## SnIn₂Ca₈ (C2/m, #12)
DFT (r2SCAN) results
μ_0M: 0.046 T
spin polarisation P(E_F): 34 %

## Y5Mg24 (I-43m)
DFT (r2SCAN) results
μ_0M: 0.008 T
spin polarisation P(E_F): 11 %

## Mn₄CaSe₈ (R-3m, #166)
DFT (r2SCAN) results
μ_0M: 0.50 T
spin polarisation P(E_F): 100 %

## RePOCl₈ (Pnma, #62)
r²SCAN+rVV10 results
μ_0M: 0.086 T

## PdFe₃P₈ (P2/m, #10)
DFT (r2SCAN) results
μ_0M: 0.072 T
spin polarisation P(E_F): 50 %

## RhCo₃ (Pm-3m, #221)
DFT (r2SCAN) results
μ_0M: 1.69 T
spin polarisation P(E_F): -61 %

## IrEuKH₆ (F-43m, #216)
DFT (r2SCAN) results
μ_0M: 0.72 T

## Y₅Ge₃ (I4/mcm, #140)
DFT (r2SCAN) results
μ_0M: 0.051 T
spin polarisation P(E_F): 63 %

## PuBr₂Cl₄ (C2/m, #12)
r²SCAN+rVV10 results
μ_0M: 0.22 T

## FeLuKS₃ (Cm, #8)
DFT (r2SCAN) results
μ_0M: 0.079 T

## RuRhSr₂O₆ (R-3, #148)
DFT (r2SCAN) results
μ_0M: 0.29 T

## Pd₄TiSr₂Sb₃ (P-4m2, #115)
DFT (r2SCAN) results
μ_0M: 0.064 T
spin polarisation P(E_F): -11 %

## Cs2TlVF6 (R-3m)
r²SCAN+U results
μ_0M: 0.12 T

## TaMnFe4 (F-43m)
DFT (r2SCAN) results
μ_0M: 1.78 T
spin polarisation P(E_F): -3 %

## CrBeCs₂Se₄ (Fddd, #70)
r²SCAN+rVV10 results
μ_0M: 0.093 T

## Sr2FeSnO6 (Fm-3m)
r²SCAN+U results
μ_0M: 0.37 T
spin polarisation P(E_F): 100 %

## CsNiTc2O8 (P-1)
r²SCAN+U results
μ_0M: 0.055 T
spin polarisation P(E_F): -100 %

## Mg2NiPd (P4/mmm)
DFT (r2SCAN) results
μ_0M: 0.066 T
spin polarisation P(E_F): 11 %

## Rh₁₄NiMg (P4/mmm, #123)
DFT (r2SCAN) results
μ_0M: 0.15 T
spin polarisation P(E_F): 4 %

## GaCaSr (Pnma, #62)
DFT (r2SCAN) results
μ_0M: 0.11 T
spin polarisation P(E_F): -52 %

## NpCaNa₂Cl₈ (P2/m, #10)
r²SCAN+U results
μ_0M: 0.10 T

## PuNa₂F₆ (Immm, #71)
DFT (r2SCAN) results
μ_0M: 0.38 T

## AuHf₄C₂S (P-6m2, #187)
DFT (r2SCAN) results
μ_0M: 0.034 T
spin polarisation P(E_F): 0.0 %

## ScAgCsCl₆ (C2, #5)
r²SCAN+rVV10 results
μ_0M: 0.040 T

## C₇H₄EuO₅P (Pna2₁, #33)
r²SCAN+rVV10 results
μ_0M: 0.35 T

## Rh₃Ni₄ (I4/mmm, #139)
DFT (r2SCAN) results
μ_0M: 0.82 T
spin polarisation P(E_F): -48 %

## CoFe₃Cr₂P₆O₂₄ (R3, #146)
r²SCAN+U results
μ_0M: 0.028 T

## Mn₃Na₂O₇ (P-1, #2)
r²SCAN+U results
μ_0M: 0.76 T

## USrCsBr₆ (P-31c, #163)
r²SCAN+U results
μ_0M: 0.085 T

## InK₃F₇ (Cm, #8)
DFT (r2SCAN) results
μ_0M: 0.062 T

## TaNiCu₂O₆ (P1, #1)
r²SCAN+U results
μ_0M: 0.11 T

## K3PdPu2O9 (P-3m1)
DFT (r2SCAN) results
μ_0M: 0.28 T
spin polarisation P(E_F): 100 %